LAK on r²SCAN geometries predicts that a Zn atom (neighbours O at 1.92, 1.92 and 2.00 Å; nearest metal Ga at 2.62 Å; 4.79 Å from the defect) at an O vacancy holding one H (charge 0; as H on metal; the missing O was bonded to 2 Ga and 1 Zn; nearest metals Zn at 1.8 Å, Ga at 1.8 Å, Ga at 2.4 Å, Ga at 3.0 Å and Ga at 3.3 Å) in amorphous Ga-Zn oxide (Ga:Zn = 2:1) (remark: not checked against measurements; a learned potential made the glass; the isotropic part lacks core polarization; this form is never the stable one in HSE06) has a ⁶⁷Zn isotropic hyperfine parameter A_iso of 115 MHz, a ⁶⁷Zn hyperfine coupling Axx (smallest-magnitude principal value) of 104 MHz, a ⁶⁷Zn hyperfine principal value (intermediate in magnitude) of 105 MHz and a largest-magnitude principal value of the ⁶⁷Zn hyperfine tensor of 137 MHz. transition-state theory on r²SCAN+rVV10 predicts that an inhibitor layer of aniline (bound by aniline → aniline*) on amorphous HfO2 with 6.7 F per nm² (1.19 nm² cell, 0.8 molecules per nm²) (remark: this method missed its lab check on layers' densities and losses; one patch of a glass that a learned potential made; the slab has a lower form) has a lg(k_des/s⁻¹), molecular desorption, T = 150 °C of 0.7, a lg(k_des/s⁻¹), molecular desorption, T = 250 °C of 3.9, a lg(k_des/s⁻¹), molecular desorption, T = 350 °C of 6.1 and a lg(k_des/s⁻¹), molecular desorption, T = 450 °C of 7.7.